First-principles data

Task: estimate the DFT (PBEsol) result for Zr4CN3 [C2/m].
Answer: density of states N(E) averaged over approximately EF ± 0.2 eV 0.290 states/eV per atom, shear modulus (VRH average) 169.4 GPa, Young's modulus E in the Hill approximation 418.3 GPa, Poisson's ratio (Hill) 0.234, polycrystalline P-wave velocity 8.219 km/s and transverse elastic wave velocity in the polycrystal 4.841 km/s

Task: estimate the DFT (PBE) result for Pb2SeTe [R-3m] (remark: doubtful: it includes the strain energy of another functional's geometry).
Answer: formation energy per atom -0.46 eV per atom

Q: What does DFT (PBEsol) give for a neutral As monovacancy (V_{As}) in w-boron arsenide (36-site supercell) (remark: doubtful: the moment doesn't fit the electron count, so bands are partly filled on this k-mesh)?
A: The net spin magnetization integrated over the cell is 0.564 Bohr magnetons and the largest atomic spin magnetic moment is 0.149 Bohr magnetons.

Task: estimate the DFT (PBEsol) result for the (111) facet of cubic Rb₂OsBr₆ [Fm-3m] (slab thickness = 6.0 Å).
Answer: density of states N(E) averaged over approximately EF ± 0.2 eV 0.625 states/eV per atom, spin polarization near the Fermi level -99.85 % and largest atomic spin magnetic moment 1.170 Bohr magnetons

Q: What does rev-vdW-DF2 give for a neutral Te antisite on the Se site (Te_{Se}) in hexagonal WSeTe [P-6m2] (24-atom simulation cell, -0.5% equibiaxial strain parallel to (0001))?
A: The calculated widest gap in the density of states around EF is 0.737 eV and the calculated energy separation between the highest filled and lowest empty states is 0.737 eV.

Task: estimate the DFT (PBE) result for a neutral O monovacancy (V_{O}) (site 2 of 5) in monoclinic In₂GeSiO₇ [Cm] (33-site supercell).
Answer: maximum change in position of a host atom 0.683 Å

Q: What does DFT (PBE) give for the (100) surface of PbRuO4 [P-421m] (7.1 Å film)?
A: The vacuum work function is 5.22 eV.

Q: What does rev-vdW-DF2 give for monoclinic TiSnSe₂Te₂ [Pm]?
A: The density of states N(E) averaged over approximately EF ± 0.4 eV is 0.508 states/eV per atom.

Q: What does PBE+D3(BJ) give for an atomically thin sheet of monoclinic ZrSnN₂Cl₂ [C2/m] (thickness 1 layer)?
A: The formation energy per atom is -1.06 eV per atom.

Q: What does SCAN give for monoclinic ZnHgB₄C₂Si₂ [Pm] (remark: doubtful: it includes the strain energy of another functional's geometry)?
A: The HgB₂CSi–ZnB₂CSi mixing energy (Pmn21 endmembers as reference) is -0.438 meV per atom.

Q: What does MACE-MPA-0 (machine-learned potential) give for the (110) surface of Mg3ZnO4 [P4/mmm] (6.3 Å film)?
A: The surface energy σ is 0.75 J m-2.

Q: What does PET-OMAD-S (machine-learned potential) give for monoclinic AuCu₂Sn₃ [C2/m] (remark: without LO-TO splitting)?
A: The highest phonon wavenumber at q = 0 (without LO–TO splitting) is 229 cm⁻¹.

Q: What does MACE-MPA-0 (machine-learned potential) give for tetragonal dizirconium silicide (Zr₂Si) [I4/mcm]?
A: The formation energy per atom is -0.78 eV per atom.
When it is measured, the formation enthalpy is -210 kJ/mol (298 K).

Q: What does PET-OMAD-S (machine-learned potential) give for orthorhombic W₂MoGe₂Si₄ [Fmm2]?
A: The lowest ω_opt(Γ) (< 0 if imaginary) is 127.2 cm⁻¹.

Task: estimate the DFT (PBE) result for the (11-20) facet of rhombohedral TiNiSi₄ [R-3m] (slab thickness = 7.3 Å) (remark: doubtful: it includes the strain energy of another functional's geometry).
Answer: surface energy σ 1.40 J m-2

Q: What does rev-vdW-DF2 give for the (11-20) surface of ZrNbCN [R3m] (6.4 Å film) (remark: doubtful)?
A: The density of states N(E) averaged over approximately EF ± 0.2 eV is 0.432 states/eV per atom.

Task: estimate the DFT (PBE) result for a (0001) thin film of AgMg₃ (around 12 angstroms thick, outermost silver swapped out for lithium).
Answer: calculated Eg 0.00 eV

Q: What does DFT (PBEsol) give for the (110) facet of orthorhombic Fe₂PtNi [Pmmm] (slab thickness = 6.3 Å)?
A: The vacuum work function is 5.10 eV.

Task: estimate the SCAN result for rock-salt YS [Fm-3m].
Answer: density of states N(E) averaged over approximately EF ± 0.4 eV 0.456 states/eV per atom

Q: What does DFT (PBEsol) give for the (010) facet of orthorhombic Ta₃CN₂ [Amm2] (slab thickness = 4.6 Å)?
A: The avg. NN distance rNN is 2.015 Å, the slab thickness between the outermost nuclei is 3.501 Å and the minimum distance between any two atoms is 1.996 Å.

Task: estimate the PET-OMat-S (machine-learned potential) result for the (010) facet of orthorhombic CoNiGeSi [Pmc2₁] (slab thickness = 17.5 Å).
Answer: surface energy σ 1.88 J m-2

Q: What does DFT-LDA give for the (11-20) facet of trigonal Si₂CGe [P3m1] (slab thickness = 5.1 Å)?
A: The avg. NN distance rNN is 2.045 Å, the slab thickness between the outermost nuclei is 4.621 Å and the minimum distance between any two atoms is 1.781 Å.

Task: estimate the DFT (PBEsol) result for Nb2O5 [Pbam].
Answer: cell parameter a 5.652 Å, lattice constant b 12.02 Å and unit-cell edge length c 3.543 Å

Task: estimate the DFT-LDA result for HfMoN2 [P-6m2].
Answer: density of states N(E) averaged over approximately EF ± 0.4 eV 0.571 states/eV per atom

Q: What does DFT (PBEsol) give for rhombohedral GeSn₃O₈ [R3m]?
A: The formation energy per atom is -1.31 eV per atom.

Task: estimate the revTPSS result for hexagonal boron nitride (BN) [P-6m2] (remark: doubtful: it includes the strain energy of another functional's geometry).
Answer: formation energy per atom -1.20 eV per atom
In experiments on BN (phase not stated), the formation enthalpy is -254 kJ/mol (298 K).

Task: estimate the SevenNet-l3i5 (machine-learned potential) result for orthorhombic Ti₂SO₃ [Amm2].
Answer: V/N 12.5 Å³/atom

Q: What does DFT-LDA give for orthorhombic YAlSi [Cmcm]?
A: The density of states N(E) averaged over approximately EF ± 0.4 eV is 0.305 states/eV per atom.

Task: estimate the DFT (PBEsol) result for P substituting for Sb (site 1 of 5) in Ga4AlSb5 [Cm] (1 in 15).
Answer: substitution energy E_sub -0.35 eV

Q: What does revPBE+D3(BJ) give for the (11-20) surface of alpha-Mg3Bi2 [P-3m1] (9.4 Å film) (remark: doubtful: the gap is so narrow that the bands may be crossed or inverted)?
A: The calculated Eg is 0.08 eV.
Measurements on Mg3Bi2 (amorphous) find an optical gap of 0.26 eV (film, 85 K, as deposited, unannealed, optical absorption).

Task: estimate the DFT (PBEsol) result for the (100) surface of Sc5InN6 [C2/m] (14.3 Å film).
Answer: CBM depth below vacuum 3.37 eV

Task: estimate the r2SCAN meta-GGA result for orthorhombic FeCoPd₂ [Pmmm].
Answer: density of states N(E) averaged over approximately EF ± 0.2 eV 0.692 states/eV per atom, mean magnitude of the group velocity on the Fermi surface 4.012 10⁵ m/s, spin polarization near the Fermi level -63.45 % and largest atomic spin magnetic moment 3.335 Bohr magnetons